monoclinic La₄Ni₃PdZn₂ (Cm, No. 8) / PBEsol / mean atomic volume: 20 Å3/atom
hexagonal Sc₆PtSeS (P-6, No. 174) / LDA / mean atomic volume: 18 Å3/atom
Pb4Sn4S4Te3Se (Cm) / N12 (remark: doubtful: the cells may differ in a second way, such as a distortion that only some of them made, so their differences needn't come from the stated change) / mean atomic volume: 29 Å3/atom
tetragonal Cs₃NaS₂ (P-4m2, No. 115) / LDA / mean atomic volume: 37 Å3/atom
trigonal KCdSbCl₆ (P312, No. 149) / r²SCAN / mean atomic volume: 31 Å3/atom
cubic ScPt₄Au (F-43m, No. 216) / MACE-MPA-0 (machine-learned potential) / mean atomic volume: 17 Å3/atom
monoclinic AsSb₃P₂ (Cm, No. 8) / rev-vdW-DF2 / mean atomic volume: 26 Å3/atom
monoclinic Nb₃VB₄ (Cm, No. 8) / PBEsol / mean atomic volume: 11 Å3/atom
Hf3Sc3Rh4In6 (Amm2) / r²SCAN / mean atomic volume: 20 Å3/atom
orthorhombic Si₂CGe (Fmm2, No. 42) / r²SCAN / mean atomic volume: 16 Å3/atom
tetragonal Mn₃Ni₂ (P4/mmm, No. 123) / r²SCAN / mean atomic volume: 13 Å3/atom
TiTaGe (I4/mmm) / PBEsol / mean atomic volume: 17 Å3/atom
monoclinic Cu₂HgIn₂S₅ (Cm, No. 8) / MACE-MPA-0 (machine-learned potential) / mean atomic volume: 23 Å3/atom
tetragonal MnFeAl (P4/nmm, No. 129) / PET-OMat-S (machine-learned potential) / mean atomic volume: 12 Å3/atom
tetragonal ZrTi₂Si₂ (P4/mbm, No. 127) / PBEsol / mean atomic volume: 16 Å3/atom
WPt4 (I4/m) / PET-MAD-S 1.6 (machine-learned potential) / mean atomic volume: 15 Å3/atom
tetragonal Y₂NiGa (P4/mmm, No. 123) / PBEsol / mean atomic volume: 20 Å3/atom
monoclinic Li₄MgCdCo₂N₄ (Pm, No. 6) / PBEsol (remark: not the ground state; doubtful: it relaxed to a cell whose proportions differ from the given one's by over 8%) / mean atomic volume: 10 Å3/atom
Nb2NiAl3 (R-3m) / PET-OMat-S (machine-learned potential) / mean atomic volume: 15 Å3/atom
Rh8Cu (I4/mmm) / r2SCAN+D3(BJ) / mean atomic volume: 13 Å3/atom
tetragonal BaAcO₂I (I4mm, No. 107) / MACE-MPA-0 (machine-learned potential) / mean atomic volume: 28 Å3/atom
orthorhombic ZrAuAl₂ (Cmcm, No. 63) / r²SCAN / mean atomic volume: 18 Å3/atom
hexagonal PdNi₅ (P-6m2, No. 187) / r²SCAN / mean atomic volume: 11 Å3/atom
monoclinic ZnCdHgS₃ (Cc, No. 9) / r2SCAN+D3(BJ)-ATM+SOC / mean atomic volume: 23 Å3/atom